Compound & Space group & Case & Functional & Specific surface energy [J m⁻²] \\
\hline
LaAgOSe & P4/nmm & (101) face, 11.2 Å thin film & MACE-MPA-0 (machine-learned potential) & 0.73 \\